compound, system, method, remark, "chlorine-gallium distance in the transition-state geometry, for the bond that forms [Å]", "phosphorus-fluorine distance in the transition-state geometry, for the bond that forms [Å]", "phosphorus-chlorine distance in the transition-state geometry, for the bond that breaks [Å]", lower bound on the imaginary-mode wavenumber of the transition state [cm⁻¹]
"fluorinated β-Ga₂O₃(010), θ(F) = 11.6 nm⁻²", "ligand transfer F* + PCl3 → Cl* + PFCl2, which hands Cl to a top Ga atom (originally bonded to 3 F and 2 O), 1.37 nm² surface cell", r2SCAN+rVV10, "the surface is metastable, as it has a lower form", 2.24, 2.26, 2.55, 53